According to r2SCAN+rVV10, Tl2Rb3Cl3F2 (#139) has an electron effective mass m* of 1.30 m_0.
At the DFT-r2SCAN level, the cerium iron indium sulfide Ce3FeInS7 (#173) shows an electron effective mass m* of 7.30 m_0.
At the DFT-r2SCAN level, Sc7BCl12 (#146) shows an electron effective mass m* of 4.00 m_0.
At the r2SCAN+U level, Ba2FeNbO6 (P-3m1) shows an electron effective mass m* of 2.50 m_0.
According to r2SCAN+rVV10, C3H9ClN4O7 (#2) has an electron effective mass m* of 10.00 m_0.
At the r2SCAN+rVV10 level, Tl2CeYS4 (P2/m) shows an electron effective mass m* of 3.90 m_0.
At the r2SCAN+rVV10 level, Sn3Bi4 (P-43m) shows an electron effective mass m* of 0.08 m_0.
According to r2SCAN+rVV10, C24H26N2O14Zn2 (P-1) has an electron effective mass m* of 30.00 m_0.
At the DFT-r2SCAN level, K2Hg2IrO6 (C2/m) shows an electron effective mass m* of 13.00 m_0.
At the DFT-r2SCAN level, the cesium calcium palladium fluoride CsCaPdF6 (#74) shows an electron effective mass m* of 4.40 m_0.
According to DFT-r2SCAN, TiBaSi3O9 (#188) has an electron effective mass m* of 6.20 m_0.
At the r2SCAN+rVV10 level, C8H18ClLiN2O4 (#43) shows an electron effective mass m* of 4.40 m_0.
At the r2SCAN+rVV10 level, LiCl2 (P-1) shows an electron effective mass m* of 2.00 m_0.
At the DFT-r2SCAN level, the lithium magnesium technetium nitride LiMg2TcN4 (#31) shows an electron effective mass m* of 2.00 m_0.
According to DFT-r2SCAN, FeSrOSe (#36) has an electron effective mass m* of 1.30 m_0.
According to r2SCAN+rVV10, the thallium lead bromide Tl2PbBr4 (#55) has an electron effective mass m* of 0.60 m_0.
At the DFT-r2SCAN level, Ga2Si2O7 (#14) shows an electron effective mass m* of 0.41 m_0.
At the DFT-r2SCAN level, TlGeAsO6 (#149) shows an electron effective mass m* of 0.19 m_0.
According to DFT-r2SCAN, monoclinic MoGd2O6 has an electron effective mass m* of 12.00 m_0.
According to r2SCAN+rVV10, the rubidium copper gold sulfide Rb2CuAuS2 (#12) has an electron effective mass m* of 0.36 m_0.
At the r2SCAN+rVV10 level, tantalum pentoxide (#12) shows an electron effective mass m* of 0.49 m_0.
According to r2SCAN+rVV10, the indium gallium antimonide InGa7Sb8 (#216) has an electron effective mass m* of 0.03 m_0.
According to DFT-r2SCAN, Sr2As6O11 (P1) has an electron effective mass m* of 2.80 m_0.
According to DFT-r2SCAN, NbCe3O4S3 (#55) has an electron effective mass m* of 2.20 m_0.
According to r2SCAN+rVV10, C9H11O3N (P1) has an electron effective mass m* of 2.80 m_0.
According to r2SCAN+rVV10, Ba7B4S13 (C2/c) has an electron effective mass m* of 3.20 m_0.
According to r2SCAN+rVV10, C2H8CdN4O8Re2S2 (#2) has an electron effective mass m* of 18.00 m_0.
At the DFT-r2SCAN level, the cerium silver germanide CeAgGe (#186) shows an electron effective mass m* of 0.85 m_0.
According to r2SCAN+rVV10, the lithium thallium samarium sulfide LiTlSm2S4 (#63) has an electron effective mass m* of 0.66 m_0.
According to r2SCAN+rVV10, C10H14O3S2 (P21) has an electron effective mass m* of 5.90 m_0.
According to r2SCAN+rVV10, KSrSb (P4/nmm) has an electron effective mass m* of 0.33 m_0.
According to r2SCAN+U+rVV10, CdMn2I6 (C2/m) has an electron effective mass m* of 1.80 m_0.